When an unsupported (11$\bar{2}$0) film with a thickness of 1.07 nm, made of hexagonal Al-Ir compound Al$_{3}$Ir (P6$_{3}$/mmc) (5-atomic-layer film with current flowing along [0001] at 300 K) is calculated with r2SCAN (remark: not checked against measurements), the ballistic Landauer conductance per unit width at μ − E$_{F}$ = -0.2 eV is 3.74 G₀/nm, the ballistic Landauer conductance per unit width at μ − E$_{F}$ = -0.1 eV is 3.40 G₀/nm, the ballistic Landauer conductance per unit width at μ − E$_{F}$ = +0.1 eV is 3.43 G₀/nm and the ballistic Landauer conductance per unit width at μ − E$_{F}$ = +0.2 eV is 3.17 G₀/nm. When the band of the antisymmetric Mo-O stretch of O bonded to two Hf and Mo (mixed with the symmetric Hf-O stretch of O bonded to two Hf and Mo; the lower in wavenumber of 2 such; one mode per cell) at the reacting site after the step O-H* + O-MoO2Cl* → (O)2MoO2* + HCl (earlier: MoO2Cl2 binds at O-H and loses Cl as HCl) on hydroxylated m-HfO$_{2}$(001) (7.6 μ-OH per nm²) (cell covering 1.1 square nanometres) is calculated with r²SCAN+rVV10 (remark: such values missed their lab check in r2SCAN+rVV10; the product may have lower forms; less sure, as it couples to atoms that were held), the harmonic frequency ω is 555 cm^-1.